DFT results

compound, space group, case, method, result, experiment
tetragonal MoSnInYS8, "I-4m2, tetragonal", external pressure of 3 GPa, PBEsol, average volume per atom 24 Å³ per atom, -
trigonal Al2GaAs3, "P3m1, trigonal", -, PBEsol, average volume per atom 23 Å³ per atom, -
Re2Mo2S3Te5, Pm, -, r²SCAN, density of electronic states g(E) within roughly 0.4 eV on either side of the Fermi level 0.175 states/eV per atom, -
trigonal CeOTe, "P3m1, trigonal", "biaxial ε_∥ = +0.8%, (11-20) plane", PBE, average volume per atom 26 Å³ per atom, -
HfPtSi, F-43m, -, PBEsol, calculated minimum vertical band gap 2.129 eV, -
orthorhombic Hf2PbCaO6, "Pmm2, orthorhombic", -, PBEsol, mass density 8.435 g/cm³; average nearest-neighbor distance ⟨d_NN⟩ 2.106 Å; cell length a 4.053 Å; b 8.130 Å; length of lattice vector c 4.184 Å; average nearest-neighbor distance at the 6-coordinate Hf site 2.065 Å, -
orthorhombic antimony selenide, "Pnma, orthorhombic", "biaxial ε_∥ = +2%, (100) plane", PBE0@PBE, calculated minimum vertical band gap 1.939 eV, "unstrained Sb2Se3 (orthorhombic, Pnma): smallest direct gap = 1.17 eV (298 K)"
Mg6Zn2PN, P4/mmm, on the lattice of Mg6Zn2BN, PBE+D3, density of electronic states g(E) within roughly 0.2 eV on either side of the Fermi level 0.341 states/eV per atom, -
trigonal AlIn2Sb3, "P3m1, trigonal", -, GW (G0W0 from PBE), calculated minimum vertical band gap 0.738 eV, -
orthorhombic ordered Mg0.4Zn0.6O, "Imm2, orthorhombic", -, PBEsol, m_h* (harmonic average over directions) 1.195 m₀, -
rhombohedral FeRuBi2O6, "R3, rhombohedral", -, LDA (VWN), net magnetization 0.4 μ_B/atom, -
orthorhombic titanium orthosilicate, "Cmmm, orthorhombic", -, GW (G0W0 from PBE), calculated band gap E_g 2.8 eV, -